First-principles data

When the band of the rock of CH3 bonded to Si (the lower in wavenumber of 2 such; one mode per cell) at the reacting site after the step O-H* + SiMe2(NMe2)2 → O-SiMe2(NMe2)* + HNMe2 on hydroxylated (101) face of α-cristobalite SiO₂ with 4.9 OH nm⁻² present as single silanols (A_cell = 1.6 nm²) is calculated with PBEsol (remark: not checked against measurements; the product may have lower forms), the infrared intensity (per cell, field normal to the surface) is 1.8 km/mol. We ran ωB97M-V/C-PCM//B3LYP-D4 on the aqueous cleavage of the Si-O bond of Si(OH)F2-OSiH3 (a cluster model of SiO2) by acid hydrolysis with H3O⁺ (4 further explicit waters, etchant at 1 mol/L, associative path) (remark: this method missed its lab check; in ωB97M-V/SMD it lies below a neighboring minimum, so is no barrier from that side; probably too high, as the hydronium must stay beside the bond) and found that its Gibbs energy of the second transition state relative to the separated reactants (H transfer, 25 °C) is 63.8 kJ/mol and its Gibbs energy of the third transition state relative to the separated reactants (H transfer, 25 °C) is 67.3 kJ/mol. We ran BEEF-vdW on rev-vdW-DF2 geometries on an ordered monolayer of the phosphonic acid C12H11O3P (R-PO(OH)2 → RPO3H* + ½ H2, R = biphenyl-4-yl) on bare Pt(111) (5 molecules per nm², 2 per cell) (remark: this kind of calculation missed its lab check; such changes were mostly too negative; includes a rearrangement of the surface) and found that its change in work function on coating is -2.54 eV. We ran r2SCAN + harmonic transition-state theory on an O vacancy near the interface of a HfO₂ and SiO₂ bilayer on Si(110), HfO₂ outermost (0.9 Å into the amorphous HfO2 from interface 2, the first interface of SiO2 with HfO2, total charge +1, reaction: H in the O vacancy → the vacancy + H on a nearby anion) (remark: one path at one site in one model; only H's modes are counted; no tunnelling; not checked against measurements) and found that its kinetic isotope effect on the forward rate, hydrogen over deuterium (at 125 °C) is 1.6 and its kinetic isotope effect on the forward rate, hydrogen over deuterium (at 400 °C) is 1.5. We ran ωB97M-V//r2SCAN+rVV10 on Zr(NEtMe)4 adsorbed on GaN(0001), with OH on three in four of the top Ga atoms and H2O on the rest (coverage 0.95 per nm², reacted: ZrC12H34N4 (with H2 from the surface, on O)) (remark: not checked against measurements; the slab has an unscreened polarization field; the surface is metastable, as it has a lower form; other products may be lower) and found that its reactive adsorption energy from the gas (negative if exothermic) is -2.69 eV. When the gas-phase ligand-exchange reaction TaH₂Cl₃ + SiH₄ → TaH₃Cl₂ + SiH₃Cl is calculated with PBE0-D3(BJ)//ωB97X-D3(BJ) (remark: not checked against measurements), the reaction enthalpy at 298 K is 65.0 kJ/mol. When BaTiO₃ in the perovskite structure with 1 Na and 1 F substituting for Ba and O, respectively, per 8 f.u. (stress-free P1 cell, most stable ordering found, pseudocubic frame with a ≤ b ≤ c) is calculated with PBEsol on r2SCAN+rVV10 geometries (remark: this method missed its lab check; functionals give different space groups), the optical permittivity along a is 6.12, the optical permittivity along b is 5.76 and the optical permittivity along c is 5.41. When Ta-substituted R3m InGaZnO₄ (In-site fraction 4%, dopant density 4.9×10²⁰ cm⁻³) (layered Ga/Zn ordering, periodically repeated neutral impurities, r2SCAN lattice of the pure host crystal, spin-orbit coupling not included) is calculated with TASK on r2SCAN geometries (remark: not checked against measurements), the shift of the valence band edge on doping (aligned at the host's cores) is 0.000 eV, the spectral weight kept by the valence band edge is 99 %, the share of the valence band edge on Ta is 0.0 %, the shift of the conduction band edge on doping (aligned at the host's cores) is -0.046 eV, the spectral weight kept by the conduction band edge is 99 % and the share of the conduction band edge on Ta is 0.9 %.